Calculated properties

When a neutral I vacancy (site 2 of 4) in a sheet of ZrTiI4 (36-atom cell, from the pure elements) is calculated with DFT-PBEsol, the formation energy E_f is 3.3 eV.
When a neutral P vacancy (site 2 of 4) in Al4P3As (space group Amm2) (32-atom cell, from the pure elements) is calculated with DFT-PBEsol, the formation energy E_f is 4.0 eV.
We ran DFT-PBEsol on a neutral Bi-on-Te antisite defect in Bi2 La3 Te1 (space group P-3m1, No. 164) (24-atom supercell, elemental reference states) and found that its formation energy E_f is 1.0 eV.
We ran PET-OMat-S (machine-learned potential) on a neutral Y vacancy defect in Al2 Pt1 Y1 Zn1 (space group I4mm, No. 107) (25-atom supercell, elemental reference states) and found that its formation energy E_f is 3.5 eV.
We ran DFT-PBEsol on a neutral Ge vacancy defect (site 1 of 3) in ordered Ge0.75Si0.25 (space group P2_1/m, No. 11) (Ge-rich growth conditions, 32-atom supercell, +2% in-plane biaxial strain, (001)-oriented (hexagonal parent {10-10})) and found that its formation energy E_f is 2.6 eV.
When a neutral Al-on-Ti antisite (next to 1 Ag, 5 Al, 6 Cu and 4 Ti) in Ti4AgCu3Al4 (space group Amm2) (36-atom cell, from the pure elements) is calculated with vdW-DF (remark: doubtful: it includes the strain energy of another functional's geometry), the formation energy E_f is 0.4 eV.
When neutral H at an interstitial site in In3 Pd2 Pt1 Y3 (space group P31m, No. 157) (27-atom supercell, elemental reference states) is calculated with DFT-r2SCAN, the formation energy E_f is -0.5 eV.
We ran DFT-PBEsol on a neutral La-on-Pd antisite defect (8-fold site) in Al1 La2 Pd3 Zn4 (space group P-4m2, No. 115) (30-atom supercell, elemental reference states) and found that its formation energy E_f is 2.1 eV.